First-principles data

r2SCAN+U run on Tl2Ba5Mn5(SO4)12 [P2] finished: calculated band gap = 1.73 eV
r2SCAN+rVV10 run on cubic praseodymium dihydride, nonmagnetic calculation (remark: 4f levels left out) finished: calculated band gap = 0.00 eV
DD-r2SCANH with spin-orbit coupling run on Zn3BeTe4 [I-42m, No. 121] finished: calculated band gap = 2.74 eV
r2SCAN meta-GGA run on Y2Zr5O13 [R3] finished: calculated band gap = 4.38 eV
r2SCAN meta-GGA run on CaSi2S5 [C2/m, No. 12] finished: calculated band gap = 3.15 eV
HSE06 hybrid DFT run on ordered AcGa0.5Al0.5O3 [P4/mmm, No. 123] finished: calculated band gap = 5.47 eV
r2SCANh run on Al3TiN4 [Pmn21] finished: calculated band gap = 1.39 eV
HSE06 hybrid DFT run on BiSbO3 [Pna2_1, No. 33] finished: calculated band gap = 3.42 eV
r2SCAN+rVV10 run on OsSiS [P2_1/c, No. 14] finished: calculated band gap = 0.70 eV
HSE06 hybrid DFT run on LiMg2AsI2 [P-3m1, No. 164] finished: calculated band gap = 2.88 eV
HSE06 hybrid DFT run on SrMn4S5 [R-3m, No. 166] finished: calculated band gap = 2.49 eV
HSE06 hybrid DFT run on CaGeB2O6 [C2/c] finished: calculated band gap = 5.86 eV
DD-RSH-CAM with spin-orbit coupling run on ordered Cs0.5Rb0.5SnP [P3m1, No. 156] finished: calculated band gap = 1.24 eV
HSE06 hybrid DFT run on calcite-type ScBO3 [R-3c] finished: calculated band gap = 6.30 eV
r2SCAN meta-GGA run on Na2InCr2S6 [C2/m, No. 12] finished: calculated band gap = 0.00 eV
HSE06 hybrid DFT run on GdPaZr6O16 [P1, No. 1] finished: calculated band gap = 4.99 eV